Relaxed structures from a DFT study of the Al vacancy at the Al core of the 30° Shockley partial in AlAs (F-43m)

They can include metastable forms and reference structures, such as a clean host or a free molecule. Learned potentials proposed many of the starting structures, and made any amorphous part.

The defect in the dipole's cell (Al287As288, charge -3), relaxed in r2SCAN:
575
Lattice="21.4726 -19.6914 0.9582 20.3661 19.6914 -0.876 0 0 16.0645" pbc="T T T"
As 12.507 9.413 -0.379
Al 28.779 10.237 -0.301
Al 14.834 10.254 -0.275
As 14.846 12.73 -0.277
As 17.219 6.139 -0.205
As 24.196 6.131 -0.155
Al 26.511 6.947 -0.204
Al 19.545 6.951 -0.165
As 19.515 9.411 -0.189
As 26.471 9.404 -0.22
Al 21.839 10.225 -0.177
As 21.837 12.685 -0.153
Al 17.183 13.533 -0.187
Al 24.157 13.505 -0.174
As 21.959 2.857 -0.073
Al 17.287 3.679 -0.135
Al 24.272 3.671 -0.086
As 17.226 15.997 -0.128
As 24.179 15.962 -0.102
Al 19.563 16.815 -0.076
Al 15.221 0.397 0.017
Al 22.104 0.4 0.052
Al 26.893 -2.869 0.241
Al 13.014 -2.92 0.258
As 29.331 -6.962 0.391
As 31.657 -3.604 0.381
Al 10.754 -6.308 0.462
Al 31.654 -6.076 0.48
As 10.78 -3.902 0.466
As 8.407 -7.014 0.602
Al 6.125 -2.889 0.725
Al 33.997 -2.787 0.765
As 6.175 -0.425 0.927
As 41.138 -0.408 1.007
Al 3.924 0.426 0.969
Al 38.824 0.424 1.012
As 34.131 -0.334 1.086
As 4.233 2.878 1.206
Al 6.609 3.646 1.294
As 6.655 6.121 1.381
Al 34.507 3.744 1.452
As 34.573 6.197 1.512
Al 9.001 6.918 1.548
As 32.199 3.033 1.643
Al 11.34 10.262 1.607
As 11.443 2.8 1.655
As 13.707 6.132 1.705
Al 29.962 6.995 1.676
As 16.013 9.427 1.746
As 29.943 9.442 1.691
As 9.602 -0.634 1.773
Al 13.763 3.665 1.778
As 27.668 6.133 1.8
Al 16.034 6.96 1.783
As 23 9.406 1.83
Al 18.343 10.24 1.808
Al 25.319 10.222 1.796
As 18.348 12.703 1.824
As 25.308 12.677 1.819
As 18.475 2.864 1.898
As 25.433 2.856 1.934
Al 20.792 3.676 1.924
Al 27.747 3.667 1.854
As 20.718 6.135 1.853
Al 23.039 6.947 1.852
Al 20.676 13.517 1.855
As 20.713 15.977 1.922
Al 23.037 16.807 1.918
As 30.031 -0.439 1.995
Al 11.805 0.369 2.007
Al 18.643 0.409 2.05
Al 21.039 -15.989 2.146
As 16.354 -0.418 2.061
As 23.258 -0.422 2.084
Al 25.563 0.398 2.068
As 18.716 -16.814 2.167
As 21.127 -13.527 2.234
As 21.08 -3.692 2.193
Al 16.451 -2.875 2.195
Al 23.397 -2.878 2.202
Al 16.512 -12.693 2.296
Al 23.453 -12.709 2.251
As 16.526 -10.236 2.331
As 23.482 -10.247 2.281
Al 18.838 -9.422 2.283
Al 25.813 -9.438 2.332
As 18.82 -6.964 2.271
As 25.804 -6.978 2.304
Al 14.192 -6.173 2.332
Al 21.135 -6.149 2.255
As 14.163 -3.719 2.273
As 28.088 -3.698 2.29
Al 30.413 -2.831 2.33
Al 32.167 0.673 2.281
Al 28.133 -6.152 2.375
Al 9.595 -3.024 2.42
As 30.492 -10.29 2.467
Al 11.906 -9.481 2.453
As 11.906 -7.048 2.469
As 32.828 -6.95 2.513
Al 7.257 -6.196 2.629
Al 35.166 -6.141 2.695
As 7.265 -3.748 2.692
As 35.212 -3.678 2.752
Al 37.566 -2.874 2.862
As 2.744 -0.418 2.932
Al 7.548 0.333 2.889
Al 0.464 0.424 2.966
As 37.775 -0.42 3.051
Al 35.475 0.392 3.088
As 7.831 2.787 3.288
As 35.647 2.861 3.416
Al 33.429 7.006 3.546
Al 10.2 3.572 3.61
As 10.182 6.066 3.583
As 12.51 9.416 3.638
Al 31.152 3.815 3.713
As 31.106 6.252 3.693
Al 12.508 6.936 3.69
Al 14.843 10.24 3.748
Al 28.79 10.235 3.72
As 14.965 2.86 3.825
As 17.218 6.145 3.808
Al 26.52 6.949 3.814
Al 19.543 6.956 3.849
As 19.514 9.417 3.821
As 26.478 9.407 3.798
Al 21.838 10.232 3.835
As 14.861 12.707 3.756
Al 17.195 13.52 3.841
Al 24.16 13.514 3.835
As 21.965 2.859 3.949
As 28.896 2.855 3.876
Al 17.284 3.683 3.883
Al 24.281 3.671 3.937
As 24.204 6.132 3.866
As 21.838 12.692 3.855
As 17.248 15.981 3.914
As 24.192 15.972 3.896
Al 15.158 0.404 4.037
Al 19.583 16.809 3.952
As 22.196 -16.81 4.143
As 12.881 -0.436 4.085
As 19.797 -0.411 4.084
As 26.706 -0.424 4.111
Al 22.107 0.402 4.085
Al 29.013 0.379 4.058
Al 17.579 -15.993 4.199
Al 24.539 -15.987 4.169
As 17.603 -3.687 4.219
As 24.58 -3.697 4.231
Al 19.91 -2.868 4.191
As 17.661 -13.528 4.287
As 24.618 -13.524 4.257
Al 19.975 -12.707 4.253
Al 26.963 -12.729 4.334
As 26.993 -10.257 4.349
As 19.999 -10.244 4.286
Al 22.319 -9.427 4.287
As 15.347 -6.965 4.345
As 22.307 -6.968 4.27
Al 24.631 -6.154 4.298
Al 17.655 -6.143 4.279
Al 12.979 -2.893 4.262
Al 26.905 -2.873 4.271
Al 15.368 -9.419 4.351
As 29.341 -6.957 4.404
As 31.696 -3.596 4.401
As 13.061 -10.238 4.461
Al 29.329 -9.435 4.452
Al 10.732 -6.211 4.465
Al 31.67 -6.083 4.493
As 10.714 -3.778 4.45
As 8.412 -7.008 4.618
Al 6.143 -2.871 4.728
Al 34.077 -2.854 4.782
As 6.226 -0.409 4.849
Al 3.958 0.422 4.923
Al 32.286 0.663 4.884
As 41.205 -0.418 5.07
Al 38.911 0.417 5.102
As 34.439 -0.445 5.155
As 4.243 2.875 5.202
Al 6.626 3.631 5.287
As 6.661 6.113 5.382
Al 34.569 3.754 5.465
As 34.596 6.202 5.527
Al 9.004 6.918 5.559
Al 11.342 10.262 5.625
As 9.453 -0.554 5.739
As 11.435 2.806 5.682
As 32.293 2.981 5.7
As 13.705 6.133 5.723
Al 29.978 6.989 5.739
As 29.947 9.443 5.726
Al 13.749 3.665 5.8
As 27.678 6.14 5.824
Al 16.034 6.954 5.802
As 16.02 9.417 5.768
As 22.997 9.411 5.843
Al 18.349 10.233 5.827
Al 25.316 10.228 5.81
As 18.364 12.693 5.846
As 25.304 12.684 5.831
As 18.466 2.867 5.916
Al 20.786 3.678 5.94
Al 27.757 3.676 5.882
As 20.714 6.138 5.868
Al 23.034 6.951 5.866
Al 20.691 13.516 5.874
As 20.744 15.975 5.943
Al 23.073 16.81 5.932
As 25.447 2.856 5.958
As 16.298 -0.408 6.086
As 23.287 -0.416 6.113
As 30.322 -0.356 6.062
Al 11.632 0.354 6.056
Al 18.604 0.41 6.068
Al 25.603 0.4 6.124
As 18.734 -16.812 6.191
Al 21.054 -15.987 6.166
As 21.087 -3.686 6.209
Al 16.419 -2.865 6.214
Al 23.406 -2.873 6.222
As 21.136 -13.524 6.252
Al 16.532 -12.685 6.313
Al 23.462 -12.704 6.268
As 16.534 -10.229 6.347
As 23.492 -10.241 6.297
Al 18.845 -9.416 6.299
Al 25.823 -9.427 6.345
As 18.825 -6.959 6.286
As 25.823 -6.962 6.318
Al 21.14 -6.143 6.271
As 14.12 -3.689 6.294
As 28.133 -3.67 6.305
Al 14.17 -6.144 6.353
Al 28.155 -6.134 6.39
Al 9.54 -2.856 6.435
Al 30.465 -2.795 6.352
As 30.494 -10.289 6.482
Al 11.89 -9.422 6.479
As 11.865 -6.968 6.493
As 32.83 -6.948 6.535
Al 7.25 -6.18 6.637
Al 35.176 -6.164 6.727
As 7.259 -3.74 6.699
As 35.23 -3.706 6.8
Al 37.576 -2.877 6.895
Al 7.537 0.371 6.863
As 2.86 -0.417 6.95
Al 0.572 0.419 6.995
As 37.782 -0.418 7.113
Al 35.498 0.458 7.177
As 7.805 2.819 7.312
As 35.673 2.904 7.458
Al 10.179 3.584 7.619
As 10.177 6.075 7.601
Al 33.437 6.992 7.563
As 31.145 6.146 7.723
Al 12.505 6.935 7.708
As 12.51 9.414 7.656
Al 28.783 10.264 7.734
As 14.95 2.86 7.845
Al 31.196 3.672 7.786
As 17.213 6.142 7.829
Al 26.514 6.955 7.832
As 19.515 9.416 7.842
As 26.476 9.416 7.811
Al 14.846 10.229 7.769
As 14.87 12.691 7.783
As 28.901 2.873 7.914
Al 17.272 3.679 7.902
As 24.199 6.137 7.878
Al 19.539 6.955 7.867
Al 21.839 10.234 7.854
As 21.845 12.695 7.878
Al 17.204 13.509 7.858
Al 24.167 13.52 7.856
As 17.269 15.967 7.93
As 24.209 15.979 7.926
As 21.963 2.861 7.961
Al 24.279 3.677 7.953
Al 19.604 16.804 7.969
As 12.783 -0.419 8.134
As 19.791 -0.411 8.084
As 26.85 -0.404 8.133
Al 15.086 0.404 8.072
Al 22.102 0.403 8.093
Al 29.19 0.439 8.104
As 22.223 -16.809 8.157
Al 17.613 -15.982 8.23
Al 24.561 -15.991 8.176
As 17.595 -3.687 8.224
As 24.604 -3.682 8.243
Al 19.903 -2.868 8.201
As 17.676 -13.519 8.307
As 24.63 -13.526 8.271
Al 19.989 -12.7 8.272
Al 26.97 -12.724 8.337
As 20.009 -10.238 8.301
Al 22.329 -9.42 8.302
As 15.34 -6.964 8.35
As 22.319 -6.959 8.283
Al 17.65 -6.143 8.289
Al 24.645 -6.143 8.313
Al 12.933 -2.867 8.297
Al 26.936 -2.862 8.289
As 26.997 -10.252 8.36
Al 15.365 -9.42 8.362
As 29.343 -6.953 8.422
As 31.69 -3.591 8.435
As 13.056 -10.243 8.46
Al 29.332 -9.431 8.468
Al 10.691 -6.108 8.501
Al 31.67 -6.077 8.516
As 10.63 -3.648 8.505
As 8.399 -6.98 8.633
Al 6.169 -2.88 8.749
Al 34.069 -2.849 8.806
As 6.352 -0.421 8.886
Al 4.056 0.413 8.967
As 34.327 -0.41 9.128
As 41.271 -0.426 9.071
Al 38.989 0.42 9.104
As 4.25 2.876 9.223
Al 6.609 3.674 9.299
As 6.656 6.143 9.398
Al 34.588 3.736 9.538
As 34.596 6.19 9.548
Al 9.003 6.926 9.578
Al 11.341 10.264 9.641
As 11.403 2.793 9.697
As 13.697 6.122 9.743
Al 29.973 6.993 9.721
As 29.943 9.446 9.716
As 32.315 2.925 9.843
Al 13.729 3.649 9.819
As 27.673 6.141 9.832
Al 16.026 6.949 9.823
As 16.015 9.415 9.794
Al 18.345 10.232 9.848
Al 25.316 10.232 9.826
As 18.463 2.864 9.929
Al 27.752 3.677 9.934
As 20.712 6.138 9.883
Al 23.032 6.952 9.882
As 22.998 9.412 9.86
As 18.361 12.694 9.873
As 25.308 12.688 9.853
Al 20.689 13.516 9.895
As 25.443 2.856 9.965
Al 20.781 3.678 9.951
As 20.742 15.976 9.972
Al 23.072 16.812 9.957
As 16.302 -0.414 10.08
As 23.306 -0.414 10.101
Al 18.602 0.407 10.066
Al 25.631 0.4 10.114
As 18.763 -16.811 10.216
Al 21.078 -15.987 10.183
As 21.091 -3.685 10.214
Al 16.415 -2.87 10.222
Al 23.411 -2.87 10.23
As 30.297 -0.377 10.232
Al 11.592 0.351 10.165
As 21.148 -13.523 10.269
Al 16.532 -12.689 10.332
Al 23.471 -12.705 10.282
As 23.495 -10.241 10.312
Al 18.846 -9.417 10.311
As 18.827 -6.96 10.293
As 25.821 -6.964 10.335
Al 21.143 -6.143 10.282
As 14.116 -3.697 10.296
As 28.123 -3.673 10.331
As 16.535 -10.233 10.356
Al 25.825 -9.428 10.359
Al 14.17 -6.148 10.36
Al 28.151 -6.135 10.409
Al 30.461 -2.83 10.419
As 30.493 -10.283 10.5
Al 11.885 -9.418 10.47
As 11.861 -6.965 10.477
Al 32.547 0.556 10.524
As 32.827 -6.949 10.555
Al 9.559 -2.848 10.626
Al 7.254 -6.173 10.666
Al 35.171 -6.162 10.738
As 7.267 -3.731 10.741
As 35.226 -3.71 10.808
Al 37.582 -2.901 10.903
As 2.865 -0.413 10.967
Al 0.563 0.414 11.028
Al 7.487 0.401 10.955
As 37.88 -0.455 11.091
Al 35.614 0.368 11.137
As 9.645 -0.527 11.269
As 7.767 2.854 11.323
As 35.708 2.854 11.495
Al 10.152 3.574 11.633
As 10.171 6.07 11.62
Al 33.424 7.012 11.566
As 31.113 6.229 11.72
Al 12.499 6.931 11.725
As 12.507 9.412 11.673
Al 28.784 10.243 11.742
As 17.214 6.138 11.846
Al 26.512 6.956 11.843
As 26.473 9.413 11.824
Al 14.837 10.24 11.79
As 14.856 12.709 11.806
As 14.955 2.846 11.859
As 28.9 2.863 11.93
Al 17.273 3.677 11.918
Al 31.183 3.783 11.877
As 24.197 6.134 11.889
Al 19.54 6.951 11.884
As 19.514 9.412 11.859
Al 21.838 10.229 11.871
As 21.842 12.689 11.896
Al 17.192 13.518 11.881
Al 24.162 13.513 11.875
As 21.957 2.858 11.968
Al 24.27 3.673 11.96
As 17.244 15.977 11.965
As 24.198 15.972 11.951
Al 19.582 16.806 11.99
As 19.799 -0.414 12.077
As 26.785 -0.406 12.149
Al 15.171 0.391 12.104
Al 22.104 0.401 12.08
As 22.222 -16.813 12.185
Al 17.615 -15.983 12.248
Al 24.558 -15.995 12.198
As 17.604 -3.691 12.226
Al 19.91 -2.87 12.207
As 12.897 -0.442 12.169
As 17.68 -13.52 12.323
As 24.627 -13.53 12.29
Al 19.99 -12.701 12.286
As 20.007 -10.239 12.316
Al 22.326 -9.423 12.317
As 22.312 -6.963 12.297
Al 17.656 -6.146 12.298
Al 24.638 -6.149 12.329
As 24.59 -3.69 12.257
Al 12.976 -2.893 12.328
Al 26.916 -2.858 12.314
Al 29.125 0.398 12.271
Al 26.964 -12.721 12.359
As 26.991 -10.253 12.381
As 13.06 -10.234 12.449
Al 15.369 -9.421 12.371
As 15.349 -6.969 12.353
As 29.331 -6.962 12.441
Al 29.325 -9.434 12.486
Al 10.73 -6.21 12.539
Al 31.654 -6.084 12.535
As 31.657 -3.616 12.476
As 8.408 -7.003 12.65
As 10.707 -3.78 12.573
Al 33.996 -2.741 12.727
Al 6.15 -2.878 12.774
As 33.977 -0.263 12.809
As 6.27 -0.414 12.941
Al 3.995 0.418 13.016
As 41.208 -0.419 13.101
Al 38.902 0.414 13.163
As 4.237 2.878 13.254
Al 6.596 3.678 13.324
As 6.652 6.145 13.423
Al 34.431 3.756 13.484
As 34.586 6.207 13.54
Al 9.001 6.926 13.595
As 32.27 2.743 13.722
As 11.388 2.759 13.707
Al 29.961 7.008 13.742
As 29.94 9.452 13.739
Al 11.341 10.267 13.657
Al 13.727 3.627 13.831
As 13.691 6.104 13.757
As 27.663 6.146 13.845
Al 16.021 6.94 13.837
As 16.012 9.408 13.805
Al 25.314 10.218 13.843
As 18.475 2.864 13.942
Al 27.726 3.681 13.913
As 20.716 6.135 13.899
Al 23.036 6.946 13.897
As 22.996 9.404 13.876
Al 18.343 10.226 13.863
As 18.357 12.688 13.885
As 25.3 12.671 13.871
Al 20.683 13.509 13.91
As 25.418 2.855 13.974
Al 20.79 3.677 13.967
As 20.728 15.969 13.983
Al 23.052 16.806 13.973
As 16.381 -0.425 14.098
As 23.248 -0.424 14.111
Al 11.604 0.314 14.142
Al 18.66 0.409 14.084
Al 25.552 0.393 14.106
As 18.751 -16.816 14.24
Al 21.066 -15.989 14.206
As 21.08 -3.692 14.23
Al 16.453 -2.881 14.239
Al 23.397 -2.878 14.243
As 30.475 -0.288 14.19
As 21.138 -13.526 14.287
Al 16.52 -12.686 14.339
Al 23.463 -12.709 14.3
As 23.487 -10.246 14.329
Al 18.842 -9.418 14.326
As 18.822 -6.962 14.309
Al 21.137 -6.148 14.297
As 14.166 -3.727 14.312
As 28.109 -3.686 14.343
As 16.531 -10.231 14.369
Al 25.816 -9.435 14.38
As 25.81 -6.974 14.353
Al 14.196 -6.177 14.377
Al 28.138 -6.139 14.425
Al 30.4 -2.697 14.397
As 30.492 -10.283 14.517
Al 11.905 -9.482 14.489
As 11.91 -7.052 14.496
As 32.822 -6.946 14.568
Al 9.562 -3.027 14.636
Al 7.247 -6.209 14.678
Al 35.142 -6.088 14.734
As 7.239 -3.767 14.757
As 35.156 -3.601 14.784
Al 37.513 -2.833 14.903
As 2.808 -0.42 14.992
Al 0.526 0.418 15.035
Al 7.346 0.403 15.019
Al 35.142 0.52 15.028
As 37.532 -0.362 15.063
As 9.537 -0.627 15.251
As 7.773 2.837 15.342
As 35.607 2.921 15.453
Al 31.151 3.727 15.624
As 10.172 6.065 15.634
Al 33.418 6.978 15.574
Al 10.169 3.571 15.653
As 31.106 6.191 15.723
Al 12.502 6.931 15.737
As 14.97 2.849 15.87
As 28.866 2.853 15.907
Al 29.009 0.369 15.962
As 12.967 -0.463 16.1
As 19.805 -0.417 16.119
As 26.692 -0.423 16.131
As 22.214 -16.812 16.204
Al 17.561 -15.991 16.244
Al 24.548 -15.987 16.223
Al 19.917 -2.873 16.232
As 17.654 -13.525 16.334
As 24.622 -13.525 16.309
Al 19.97 -12.707 16.3
As 19.995 -10.245 16.333
Al 22.315 -9.43 16.333
As 22.301 -6.97 16.315
Al 17.66 -6.153 16.322
Al 24.626 -6.157 16.345
As 17.614 -3.697 16.257
As 24.57 -3.701 16.275
Al 26.963 -12.727 16.387
As 26.99 -10.258 16.401
Al 15.367 -9.434 16.392
As 15.355 -6.981 16.383
As 13.063 -10.266 16.488
Al 29.325 -9.435 16.502
